DFT results

| Compound | Method | Remark | n-type barrier height [eV] | p-type barrier height [eV] |
|---|---|---|---|---|
| Mo2C/Ge(001) interface | r2SCAN with HSE06 band edges | this method failed its lab check | 0.54 | 0.12 |
| VPd3/β-Ga2O3(100) interface | r2SCAN with HSE06 band edges | this method failed its lab check | 0.63 | 3.56 |